Q: What does optB88-vdW//r²SCAN+rVV10 give for the reaction [C5H4N]* + HfCp(NMe2)3 → NMe2* + [C5H4N]Hf(C5H5)(NMe2)2* (HfCp(NMe2)3 = (cyclopentadienyl)tris(dimethylamido)hafnium) at a full inhibitor layer of pyridine (bound by pyridine → C5H4N* + ½ H2; 4.7 per nm²), less one molecule per cell, on bare Cu(111) (1.48 nm² cell) (remark: not checked against measurements; a surface atom is drawn up, over an unknown barrier; from a constrained structure, not a true saddle)?
A: The transition-state energy relative to the separated reactants is 1.96 eV and the barrier height measured from the adsorbed state is 3.08 eV.

Task: estimate the RPBE result for interstitial B at the coincidence interface of tetragonal MoSi2(110) with β-Si3N4(0001) (one solute atom per 0.53 nm², with Si3N4 strained 3.1% and 2.8% to fit a 3:1 surface-cell match at 29.9° rotation) (remark: the same calculation in r2SCAN missed its lab check; an idealized interface, with no sites tried inside the Si3N4; the fracture surfaces are metastable; includes a transfer of charge that parted faces wouldn't have).
Answer: free-surface minus interface segregation energy per solute atom (Rice-Wang, negative = embrittling), with the solute on the Si3N4 fracture surface 0.92 eV

Task: estimate the spin-polarized r²SCAN+rVV10 on geometries relaxed without spin result for a polar Pca2_1 Hf0.5Zr0.5O2(001) slab between the Ta faces of two TaN(111) electrodes shorted together (8 cation planes thick, ordered alloy, rock-salt TaN strained to fit the film, abrupt single-domain model, polarization counted from cubic fluorite, polarized from bottom to top, with one O vacancy in the outermost layer at the bottom interface, one per 79 Å², neutral cell) (remark: not checked against measurements; an electrode reconstructed; includes a change in the film far from the defect; includes the electrode's rearranging).
Answer: formation energy of a vacancy with respect to O2 at 0 K, without correction 5.12 eV

Task: estimate the RPBE//r²SCAN+rVV10 result for the reaction Si2H6(g) → SiH3* + SiH3* (dissociative adsorption) at neighbouring atoms of two dimers in one row (bare Ge and bare Ge) on otherwise H-covered Si(001)-2×1 (2.36 nm² cell) (remark: r2SCAN+rVV10 missed its lab check on barriers).
Answer: ΔE‡ (from the adsorbed state) 0.27 eV, transition-state energy relative to the separated reactants 0.59 eV, reverse activation energy 2.23 eV and overall energy barrier (largest rise from any state to a later one) 0.59 eV

Task: estimate the r²SCAN+rVV10 result for an inhibitor layer of 3-hexyne (bound by hexyne + H* → C6H11*) on amorphous SiO2 with 4.1 OH per nm² (1.45 nm² cell, 0.7 molecules per nm²) (remark: one patch of a glass that a learned potential made; the slab has a lower form; this layer may not form).
Answer: HOMO level of the slab relative to vacuum -6.20 eV and energy of the slab's lowest empty electronic level with the vacuum level at zero -1.97 eV

Q: What does r2SCAN meta-GGA give for Mg on the Ni site at the (110) twin boundary in MnP-type NiSi (solute coverage of one atom per 0.68 nm²) (remark: not checked against measurements; the fracture surfaces are metastable)?
A: The Rice-Wang embrittlement energy per solute atom, signed negative for embrittlers and positive for cohesion enhancers, solute not redistributed after cleavage is -2.10 eV, the change in the Griffith work of interfacial separation due to the solute (solute left at the site where cleavage finds it) is -0.49 J m⁻² and the surface binding energy of the solute with respect to a substitutional site in bulk NiSi, solute left in place on cleavage, negative for binding is -2.97 eV.

Q: What does r²SCAN+rVV10 give for Sc-doped m-HfO2 (P21/c), 12.5 cat% Sc, with 3.12% compensating O vacancies (film constrained in plane to the (001) net of the polar phase, biaxially strained by +2%, own lowest-energy orientation, alloy modeled by one Hf28Sc4O62 SQS)?
A: The volume per cation is 34.38 Å^3 and the mean biaxial stress (tension positive) is 0.3 GPa.

Q: What does r²SCAN+rVV10 give for a shorted capacitor of tetragonal (P4mm) PbTiO3 (001) between RuO2-ended SrRuO3(001) electrodes (17 cation planes thick, ending in PbO, at -2% biaxial strain, cubic perovskite SrRuO3 strained to fit the film, abrupt single-domain model) (remark: not checked against measurements)?
A: The lower principal misfit strain in the electrode fitted to the film (+ tensile, − compressive) is -3.0 % and the algebraically larger principal strain of the electrode made commensurate with the film (compression negative) is -3.0 %.

Q: What does B2GP-PLYP-D3(BJ)//ωB97X-D3(BJ) give for the gas-phase dissociation CHBrI2 → CBrI2 + H (remark: not checked against measurements)?
A: The bond strength (BDE, 0 K) is 3.82 eV.

Q: What does PBEsol on r²SCAN+rVV10 geometries give for a free-standing (10-10) film of 6 cation layers cut from wurtzite (P63mc) GaN (2×1 cell, with 2 H2O taken up on each face per 33 Å² cell) (remark: not checked against measurements; sensitive to the arrangement of H)?
A: The abs. face-to-face vacuum-level offset is 0.00 eV.

Task: estimate the optB88-vdW//rev-vdW-DF2 result for the dissociation of adsorbed RuH(PF3)3 into adsorbed RuH(PF3)2 and adsorbed PF3 on the Ru/Si-terminated (110) surface of CsCl-type RuSi (remark: the same calculation in rev-vdW-DF2 missed its lab check).
Answer: Ea from the adsorbed reactant 0.82 eV

Q: What does PBEsol on r²SCAN geometries give for a substitutional W impurity at the Si site (W_Si) in tetragonal MoSi2 (molybdenum disilicide) (I4/mmm) (element-rich limits at μi = μi(pure element) or where a vacancy formation energy reaches zero, other compounds neglected) (remark: not checked against measurements; may not be converged with the cell's size)?
A: The W impurity formation energy in the Mo-rich limit, referenced to bulk W is 2.89 eV and the W impurity formation energy in the Si-rich limit, referenced to bulk W is 3.79 eV.

Task: estimate the transition-state theory on r²SCAN+rVV10 result for the etch step *RhF + *F → RhF2(g) (the Rh is an adatom, and takes F from the terrace) on Rh(111) with 4.0×10¹⁴ cm⁻² F adsorbed on the terrace (lateral cell area of 0.99 nm²) (remark: not checked against measurements; its electronic state is in doubt; r2SCAN+rVV10's magnetism here may be an artefact; the products lie above the transition state; the saddle may be that of another motion).
Answer: decimal logarithm of the rate constant for surmounting the barrier (s⁻¹) at T = 25 °C 8.5, decimal logarithm of the rate constant for surmounting the barrier (s⁻¹) at T = 250 °C 10.2 and decimal logarithm of the rate constant for surmounting the barrier (s⁻¹) at T = 600 °C 11.1

Q: What does PBE0-D3(BJ)//ωB97X-D3(BJ) give for the post-reaction complex for the gas-phase ligand metathesis SiHCl3 + Al(CH3)3 → SiHCl2CH3 + Al(CH3)2Cl (singlet spin state) (remark: not checked against measurements)?
A: The enthalpy change from the free reactants at 298 K is -132.0 kJ/mol.

Q: What does HSE06 on r²SCAN geometries give for a Ga atom (neighbours O at 1.80, 1.84, 1.87 and 1.88 Å; nearest metal Ga at 3.13 Å; 4.11 Å from the defect) at an O vacancy (charge +1; the missing O was bonded to 3 Ga; nearest metals Ga at 1.6 Å, Ga at 2.8 Å, Ga at 2.9 Å, Ga at 3.2 Å and Ga at 3.3 Å) in amorphous Ga2O3 (remark: not checked against measurements; a learned potential made the glass; this method's Ga and In couplings were 30 to 70% too small in two measured radicals; the isotropic part lacks core polarization; this form is never the stable one in HSE06)?
A: The ⁶⁹Ga Fermi-contact hyperfine constant is 122 MHz, the gallium-69 principal hyperfine value of least magnitude is 117 MHz, the ⁶⁹Ga hyperfine principal value (intermediate in magnitude) is 118 MHz and the largest-magnitude principal component of the gallium-69 hyperfine interaction is 130 MHz.

Q: What does optB88-vdW//rev-vdW-DF2 give for Al(CH3)Br* → AlBr* + CH3* on Al-terminated Al3Ta(110) (remark: this method puts whole depositions too far uphill; the surface itself rearranges)?
A: The reaction energy at infinite separation of the adsorbed species is 0.61 eV.

Q: What does DFT-LDA give for vacancy-compensated Be-doped Pca2₁ ZrO2, Be on 9.38% of cation sites and vacancies on 4.69% of O sites (unstressed, disorder represented by a single Zr29Be3O61 quasirandom cell) (remark: not checked against measurements; the polar phase is strongly distorted; a more distorted form of the stress-free polar phase is lower)?
A: The ⟨ε∞⟩ is 5.19.

Task: estimate the RPBE//rev-vdW-DF2 result for the surface step CH3CH(CH3)NC* + O* → CH3CH(CH2)NC* + OH* on the (111) face of nickel.
Answer: activation barrier with respect to the separately adsorbed reactants 1.98 eV

Q: What does PBEsol ΔSCF on r²SCAN+rVV10 geometries give for a C atom (in C10H9Ru; bonded to H, 2 C and Ru; one of 8 alike) of the adsorbed product of the step RuCp2 → C10H9Ru* + H* (RuCp2 dissociates at a C-H bond of a ring) on Ru(0001)-p(2×2)-O (θ = 1/4, hcp sites) (surface coverage 0.99 nm⁻²) (remark: not checked against measurements; the product may have lower forms; the hole is probably overscreened in this small cell; a charge-transfer final state, so the main line may lie higher)?
A: The chemical shift of the carbon 1s binding energy relative to C with one H, 2 C and one Ru as neighbours in ruthenocene vapour, with the surface's pre-adsorption work function added is -0.09 eV.

Task: estimate the r²SCAN+rVV10//rev-vdW-DF2 result for the reaction CH2CH* → C2H2* + H* on Al-terminated θ-CuAl2(001) (remark: not checked against measurements).
Answer: reaction energy at infinite separation of the adsorbed species 0.89 eV

Q: What does PW6B95-D3(BJ)//ωB97X-D3(BJ) give for the gas-phase protolysis AlCl3 + (CH3)3CNH2 → Al((CH3)3CNH)Cl2 + HCl?
A: The enthalpy of reaction at 298 K is 52.9 kJ/mol.

Q: What does HSE06 + Boltzmann transport with a constant mean free path give for hexagonal YGa2 (P6/mmm) (structure optimized with r2SCAN) (remark: the same calculation in r2SCAN missed its lab check; the lattice has imaginary phonons at 295 K in one or more functionals)?
A: The nH(295 K) from the magnitude of the mean Hall coefficient is 8.46 ×10²² cm⁻³ and the Hall mobility per nm of mean free path at 295 K is 0.475 cm²/Vs.

Q: What does r2SCAN meta-GGA give for Bi on Mo's site at the top of the slip by 1/2[1-11] on (110) in Mo (Im-3m)?
A: The bismuth Bader net charge at the nearest site to the fault plane is -0.38 e, the nearest-neighbor distance of Bi on the site nearest the fault plane is 2.806 angstrom, the QTAIM charge of Bi at a site remote from the fault is -0.39 e, the distance between Bi and its closest neighboring atom, far from the fault is 2.818 angstrom and the relaxation volume far from the fault is 7.0 Å^3.

Q: What does rev-vdW-DF2 on r²SCAN+rVV10 geometries give for one NH3 molecule in organosilicate glass (SiCOH) with one methyl group to three Si (modelled as Si30C10O55H30) (at one cell's lowest site, centred 2.68 Å from the nearest atom of the undisturbed glass, closest contact H to H 2.51 Å) (remark: not checked against measurements; the glass is a bond-switching model)?
A: The gas insertion energy E_ins (w.r.t. the free gas, negative for binding) is -0.42 eV.